baddeleyite-type hafnium oxide, interstitial Cu atom next to substitutional Ba on the Hf site (Cu_i–Ba_Hf), charge +1, spin 1, about C1 symmetry, nucleus: Ba with 8 O at 2.38 to 3.25 Å, part of the defect, 3.16 Å from the atom with the most spin | HSE06 (remark: the isotropic part lacks core polarization) | principal ¹³⁷Ba hyperfine value (smallest in size): 29.1 MHz | principal ¹³⁷Ba hyperfine value (middle in size): 29.8 MHz | principal ¹³⁷Ba hyperfine value (largest in size): 73.1 MHz